Task: estimate the CCSD(T)//ωB97X-D3(BJ) result for the gas-phase protolysis Ti(CH3)Cl3 + HCl → TiCl4 + CH4 (remark: the same calculation in ωB97M-V missed its lab check on transition metals' reaction enthalpies).
Answer: H(products) − H(reactants) at 298 K -156.3 kJ/mol

Q: What does DFT (PBEsol) give for the band of the Hf-O stretch of O bonded to C and Hf (mixed with the torsion of NH2 bonded to Si; one mode per cell) at the reacting site after the step N-H* + Hf(MeCp)2Me(OMe) → N-Hf(MeCp)2(OMe)* + CH4 on β-Si3N4(0001) with 6.0 NH2 and 6.0 NH per nm² (1.5 nm² cell) (remark: such values missed their lab check in r2SCAN+rVV10; the product may have lower forms; less sure, as it couples to atoms that were held)?
A: The ν̃_harm is 447 1/cm.

Q: What does HSE06 hybrid DFT give for a Ge dangling bond (backed by three Ge) with added H near the interface of GeO2 on Ge(001) (model 2) (in the germanium, 0.0 Å away from interface 2) (remark: one site in one model; shallow levels aren't counted; a lower structure may be missing)?
A: The stable charge q for EV ≤ EF ≤ EC of Ge is 0.00 e.

Q: What does r2SCAN+rVV10 give for polar orthorhombic Hf0.5Zr0.5O2 (S.G. 29, Pca21), 1.56% O site vacancies, uncompensated (biaxially strained (-2%) (001) film, single Hf16Zr16O63 SQS, coherent polarization reversal by exchange of the polar and nonpolar spacer layers)?
A: The mean anion displacement between the two polarization states, relative to the cations is 0.605 Å and the effective charge per anion over the polarisation reversal path is -2.06 e.

Task: estimate the scalar-relativistic r2SCAN result for the isolated neutral Nb–Pt diatomic system (lowest-energy electronic solution found, vs. two non-interacting atoms) (remark: not checked against measurements; lacks spin-orbit coupling, which matters here).
Answer: pair potential V(r) at r = 1.8 Å -0.775 eV and pair potential V(r) at r = 2 Å -3.982 eV

Task: estimate the DD-r2SCAN result for a C-for-O substitution in monoclinic hafnium(IV) oxide (O site type: 3 × Hf at mean 2.08 Å, spin polarization 0 μB at q = +2 and 1 μB at q = +1, metastable minimum used for q = +2) (remark: one charge is never the lowest (negative U); the spin is unsure; a lower electronic state was found; the host also self-traps holes; such barriers missed their lab check, and real ones can be far lower).
Answer: classical thermal barrier for hole capture from the 1D configuration-coordinate model, starting charge state +1 0.67 eV and Marcus hole-capture barrier, q = +1 0.63 eV

Task: estimate the r2SCAN+rVV10 result for a freestanding (110)-oriented Hf0.5Zr0.5O2 thin film 8 cation layers thick, cut from the ferroelectric orthorhombic Pca2_1 phase (polar c axis, alternating Hf/Zr planes, 1 × (O → NH) per 37 Å² surface cell on each side) (remark: the same calculation in HSE06 missed its lab check; sensitive to the arrangement of H; the k-mesh can miss a band edge).
Answer: ionisation energy I from bulk Ev (mean of top and bottom faces) 6.04 eV

Task: estimate the r2SCAN+rVV10//rev-vdW-DF2 result for the elementary step Zn(C2H5)2F* + * → Zn(C2H5)F* + C2H5* on W(110) (remark: this method puts whole depositions too far uphill; an adsorbate has partly split).
Answer: energy change of the surface reaction, each species adsorbed on its own -0.91 eV

Task: estimate the DFT-LDA result for Ga0.75Sc0.25N (wurtzite), Gd content 4.17% of cation sites (stress-free, one Ga34Sc12Gd2N48 SQS, homogeneous ferroelectric reversal along the path through the layered-hexagonal nonpolar reference) (remark: the same calculation in r2SCAN+rVV10 missed its lab check; real films switch at far lower fields).
Answer: Ec (intrinsic, max. path slope, forward) 22.3 MV/cm and backward-switching intrinsic Ec, from the steepest gradient of the energy–polarization path 22.2 MV/cm

Q: What does HSE06 on r2SCAN geometries give for an H atom (of a hydroxyl; nearest O at 0.969 and 2.38 Å; its O has Zn at 1.99 Å (which has 4 O), Zn at 2.19 Å (5 O), In at 2.28 Å (6 O)) at interstitial H (charge -1; as a hydroxyl; nearest metals Zn at 2.4 Å, Zn at 2.5 Å, In at 2.7 Å, Zn at 2.8 Å and Zn at 3.3 Å) in amorphous oxide with a metal composition of In:Ga:Zn = 1:1:2 (remark: such values missed their lab check, which had only other elements; a learned potential made the glass; metals trap two of the electrons, and in HSE06 such forms are almost never as stable as charge +1; includes a lasting rearrangement of the glass)?
A: The ²H quadrupole coupling constant C_Q is 0.294 MHz and the electric field gradient asymmetry parameter is 0.06.

Q: What does CCSD(T)//ωB97X-D3(BJ) give for Cl⁺ fragment ion production via e⁻ + SnCl4 → SnCl3 + Cl⁺ + 2e⁻ in the gas phase (remark: not checked against measurements)?
A: The thermochemical threshold at 0 K is 16.49 eV.

Task: estimate the r2SCAN meta-GGA result for an O atom (bonded to 1 In, 1 Ga and 2 Zn; 3.06 Å from the defect) at an O vacancy holding one H (charge +1; as H on metal; the missing O was bonded to 1 In and 2 Zn; nearest metals Zn at 1.8 Å, In at 2.2 Å, Zn at 2.3 Å, In at 2.8 Å and Ga at 3.1 Å) in amorphous InGaZnO4 cooled from the melt at 270 K/ps (remark: such values missed their lab check; a learned potential made the glass; includes a lasting rearrangement of the glass).
Answer: nuclear quadrupole coupling constant C_Q of ¹⁷O 2.12 MHz and electric field gradient asymmetry parameter 0.69

Task: estimate the ωB97M-V/SMD//B3LYP-D4 result for the aqueous cleavage of the In-N bond of [In(OH)3-NH2]⁻ (a cluster model of InN in an alkali) by HF (3 further explicit waters, etchant at 1 mol/L, a path on which the metal first binds the new group) (remark: this method missed its lab check; the metal has fewer neighbors than in many solids, so may react far more easily than its film; the metal may hold too few waters; ωB97M-V's barriers on metals are below measured ones).
Answer: Gibbs free energy barrier at 25 °C (largest rise from the reactants or any preceding minimum) 39.6 kJ/mol and log10 of the pseudo-first-order Eyring rate constant per bond in s⁻¹ at 25 °C and 1 mol/L etchant 5.8

Task: estimate the transition-state theory on r2SCAN+rVV10 result for the reaction Si-O + H2O → Si-OH + H-O of one molecule with one Si-O bond in amorphous organosilicate dielectric (SiCOH) averaging 0.33 methyl groups per silicon atom (simulated as Si30C10O55H30) (for cleavage of one 1.62 Å bond selected for a low transition-state energy, where the attacked Si has 4 O neighbors and the departing O has 2 Si neighbors, with an Si–O–Si angle of 122°) (remark: not checked against measurements; the glass is a bond-switching model; no tunnelling or back reaction).
Answer: log10(A/s⁻¹) at 900 °C (ZPE term included in A) 11.2

Q: What does r2SCAN meta-GGA give for Ni8Bi8SI [P4] (r2SCAN structure)?
A: The ρ₀λ product along a (constant mean free path approximation) is 71.0 ×10⁻¹⁶ Ω m², the resistivity–mean free path product for transport along c, constant-λ approximation is 13.0 ×10⁻¹⁶ Ω m² and the ρ×λ figure of merit (constant mean free path, from the isotropic average of the conductivity tensor) is 28.5 ×10⁻¹⁶ Ω m².

Task: estimate the ωB97M-V//ωB97X-D3(BJ) result for the gas-phase dissociative ionization e⁻ + Si(tBu)Cl3 → SiCl3 + tBu⁺ + 2 e⁻ (remark: not checked against measurements).
Answer: thermochemical threshold at 0 K 10.34 eV

Q: What does ωB97M-V//PBE0-D3(BJ) give for the gas-phase reaction ZnMe(dmae) → ZnMe + dmae (dmae: 2-dimethylaminoethoxo) (remark: not checked against measurements; unsure, as CCSD(T) disagrees)?
A: The ΔH_diss(298 K) of the bond is 407.5 kJ/mol, the reaction Gibbs energy, ΔrG, at T = 298 K and p = 1 bar is 355 kJ/mol, the reaction Gibbs energy, ΔrG, at T = 500 K and p = 1 bar is 317 kJ/mol and the reaction Gibbs energy, ΔrG, at T = 700 K and p = 1 bar is 280 kJ/mol.

Q: What does r2SCAN-D4//ωB97X-D3(BJ) give for the gas-phase ion-pair formation e⁻ + PCl2(NHtBu) → PCl2⁻ + NHtBu⁺ (rearranged) + e⁻ (remark: not checked against measurements)?
A: The thermochemical threshold at 0 K is 6.65 eV.

Q: What does transition-state theory on HSE06-D3(BJ)//r2SCAN+rVV10 give for MoCl5 adsorbed on a full inhibitor layer of iodoethane (bound by EtI + H* → C2H5* + HI; 4.5 per nm²) on amorphous Al2O3 with 7.2 OH per 100 Å² of surface (in-plane cell area 1.11 nm²) (remark: not checked against measurements; one patch of a glass that a learned potential made; the slab has a lower form; with estimated vibrations)?
A: The Ea(molecular desorption, 400 °C) in the Arrhenius rate law is 1.19 eV, the log10 k_des (k_des in s⁻¹) for desorption of the intact molecule at 250 °C is 7.9, the log10 k_des (k_des in s⁻¹) for desorption of the intact molecule at 400 °C is 10.5 and the log10 k_des (k_des in s⁻¹) for desorption of the intact molecule at 550 °C is 12.1.

Q: What does ωB97M-V//ωB97X-D3(BJ) give for gaseous MoHF3⁺ (cation of: trifluorohydridomolybdenum)?
A: The spin degeneracy of the electronic ground state is 2.

Q: What does r2SCAN+rVV10 give for the reaction HF(g) → HF(surface, split or whole) on GaN(0001), with OH on three in four of the top Ga atoms and H2O on the rest, after adsorbing 7.6 HF per nm² (1.05 nm² cell) (remark: not checked against measurements; a rebuilt layer, which a real surface needn't reach; the polar slab has an unscreened field; the starting surface has a lower form)?
A: The coverage-averaged reaction energy, 0 → this coverage is -1.09 eV and the mean reaction energy between 5.7 nm⁻² and this coverage is -1.09 eV.

Q: What does r2SCAN meta-GGA give for an Ag-for-Zr substitution in t-zirconium(IV) oxide (remark: this charge state isn't settled)?
A: The Bader charge on Ag for defect charge state q = -1 is 1.25 e.

Task: estimate the r2SCAN+rVV10 result for O-deficient Y-doped monoclinic HfO2 (P21/c), 6.25% of cations replaced by Y, 1.56% of O sites vacant to balance the dopant and 1.56% more vacant and uncompensated (fully relaxed, single Hf30Y2O62 SQS).
Answer: mass per unit volume 9.805 g cm⁻³ and effective phonon frequency of the polar modes 343 1/cm

Q: What does ωB97X-D3(BJ) give for the reactant complex of the gas-phase protolysis Ti(N(CH3)2)4 + HCOOH → Ti(N(CH3)2)3(HCOO) + HN(CH3)2 (singlet)?
A: The Ti–N distance (bond broken in the reaction) is 2.00 Å, the bond order (Mayer) of the Ti–N bond broken on going from reactants to products is 0.67, the H–O distance (bond broken in the reaction) is 1.04 Å, the bond order (Mayer) of the H–O bond broken on going from reactants to products is 0.79, the titanium–oxygen distance for the bond that the reaction forms is 3.72 Å and the Mayer bond index of the Ti-O bond that the reaction creates is 0.07.